Compound; Symmetry; Theory; Mean atomic volume [Å^3/atom]
cubic ZrTc₂Zn; Fm3̄m; GGA-PBEsol; 15.3
Ca3NiPt2Cd3; P-62m; r²SCAN; 21.3
tetragonal Nb₂Be₂Al; P4/mbm; r²SCAN; 13.5
trigonal HfZrBI₂; P3m1; optB86b-vdW; 23.5
TlAgF2; Pmmn; r²SCAN; 17.0
tetragonal LiGaGeSe₄; I4̄; r2SCAN+rVV10; 24.8
orthorhombic Ta₃Te₂; Cmme; r2SCAN+rVV10; 29.9
PdBeAs; P4/nmm; r²SCAN; 14.1